Calculated properties

With transition-state theory on optB88-vdW//r2SCAN+rVV10, we obtain for the reaction O-H* + Ru(chd)(CO)3 → O-Ru(CO)3(chd·H)* (Ru(chd)(CO)3 = tricarbonyl(1,3-cyclohexadiene)ruthenium) at a full inhibitor layer of (dimethylamino)trimethylsilane (bound by SiMe3(NMe2) + H* → SiC3H9* + C2H7N; 0.7 per nm²) on SiOCH, modeled as methylated amorphous SiO$_{2}$ with 2.8 Si-CH$_{3}$ and 1.4 OH per nm² (1.45 nm² surface unit cell, gas-phase pressure of 10 Pa) (remark: not checked against measurements; from a constrained structure, not a true saddle; one patch of a glass that a learned potential made; the final products' energy is unknown; the slab may have a lower form; with estimated vibrations) a lg(r$_{net}$ / s⁻¹) per site, competing pathways excluded, T = 150 °C of -40.3, a lg(r$_{net}$ / s⁻¹) per site, competing pathways excluded, T = 250 °C of -33.1 and a lg(r$_{net}$ / s⁻¹) per site, competing pathways excluded, T = 350 °C of -28.2.